formula & symmetry & system & theory & remark & result \\
\hline
vanadium nitride (VN) & No. 187 & migration of the vanadium vacancy, self-diffusion, chemical potentials bounded by the elemental phases or spontaneous vacancy formation, competing compounds not considered & RPBE on r2SCAN geometries & the same calculation in r2SCAN missed its lab check; diffusion in real samples may be far faster & E$_a$ for diffusion, equilibrium c$_v$, V-rich 6.55 eV; E$_a$ for diffusion, equilibrium c$_v$, N-rich 4.60 eV \\
TaSi2 & P6222 & Mg migration by the vacancy mechanism, on Si's site, paired with a vacancy of Si, rich limits set by the pure elements or spontaneous vacancies, ignoring other compounds & optB86b-vdW on r2SCAN geometries & the same calculation in r2SCAN missed its lab check; diffusion in real samples may be far faster & E$_a$ for diffusion, equilibrium c$_v$, Ta-rich 2.10 eV; E$_a$ for diffusion, equilibrium c$_v$, Si-rich 2.78 eV \\
titanium disilicide (TiSi$_2$) & No. 70 & Zn diffusion by exchange with a vacancy, Si-site species + V_Si pair, cell setting a < b < c, chemical-potential range cut off by elemental precipitation or spontaneous vacancies, stability against other compounds not imposed & PBEsol on r2SCAN geometries & the same calculation in r2SCAN missed its lab check; diffusion in real samples may be far faster & E$_a$ for diffusion, equilibrium c$_v$, Ti-rich 2.61 eV; E$_a$ for diffusion, equilibrium c$_v$, Si-rich 3.61 eV \\
Ti5Si3 & P63/mcm & Ta migration by the vacancy mechanism, on Ti's site, paired with a vacancy of Ti, rich limits set by the pure elements or spontaneous vacancies, ignoring other compounds & RPBE on r2SCAN geometries & the same calculation in r2SCAN missed its lab check; diffusion in real samples may be far faster & E$_a$ for diffusion, equilibrium c$_v$, Ti-rich 5.52 eV; E$_a$ for diffusion, equilibrium c$_v$, Si-rich 4.32 eV \\
nickel monoaluminide (NiAl) & No. 221 & Ti diffusion by exchange with a vacancy, substitutional on the Al site, paired with an Al vacancy, chemical potentials limited by the elemental phases or spontaneous vacancy formation, competing compounds neglected & optB86b-vdW on r2SCAN geometries & the same calculation in r2SCAN missed its lab check; an upper bound; diffusion in real samples may be far faster & E$_a$ for diffusion, equilibrium c$_v$, Ni-rich 2.50 eV; E$_a$ for diffusion, equilibrium c$_v$, Al-rich 3.57 eV \\
tantalum carbide (TaC) & No. 225 & Al diffusion by exchange with a vacancy, substitutional on the Ta site, paired with a Ta vacancy, chemical potentials limited by the elemental phases or spontaneous vacancy formation, competing compounds neglected & optB86b-vdW on r2SCAN geometries & the same calculation in r2SCAN missed its lab check; diffusion in real samples may be far faster & E$_a$ for diffusion, equilibrium c$_v$, Ta-rich 8.22 eV; E$_a$ for diffusion, equilibrium c$_v$, C-rich 7.62 eV \\
zirconium diboride (ZrB$_2$) & No. 191 & Co diffusion by exchange with a vacancy, substitutional on the Zr site, paired with a Zr vacancy, chemical potentials limited by the elemental phases or spontaneous vacancy formation, competing compounds neglected & RPBE on r2SCAN geometries & the same calculation in r2SCAN missed its lab check; may not be converged with the cell's size; an upper bound; a lower path may be missing; diffusion in real samples may be far faster & E$_a$ for diffusion, equilibrium c$_v$, Zr-rich 9.17 eV; E$_a$ for diffusion, equilibrium c$_v$, B-rich 6.18 eV \\
ditantalum nitride (Ta$_2$N) & No. 162 & Li diffusion by exchange with a vacancy, substitutional on the Ta site, paired with a Ta vacancy, chemical potentials limited by the elemental phases or spontaneous vacancy formation, competing compounds neglected & r²SCAN & this method missed its lab check; diffusion in real samples may be far faster & E$_a$ for diffusion, equilibrium c$_v$, Ta-rich 5.93 eV; E$_a$ for diffusion, equilibrium c$_v$, N-rich 4.39 eV \\